{"compound": "TiV11B8C4", "space_group": "Cmmm", "method": "DFT (r2SCAN)", "bulk modulus B [GPa]": 283}
{"compound": "ε-NiIn", "space_group": "P6/mmm", "method": "DFT (r2SCAN)", "bulk modulus B [GPa]": 118}
{"compound": "Ca₂Pt₅Be₄", "space_group": "No. 69", "method": "DFT (r2SCAN)", "bulk modulus B [GPa]": 120}
{"compound": "TiO2", "space_group": "I4/mmm", "method": "DFT (r2SCAN)", "bulk modulus B [GPa]": 198, "expt.": "TiO2 (rutile, P42/mnm): bulk modulus 206 GPa"}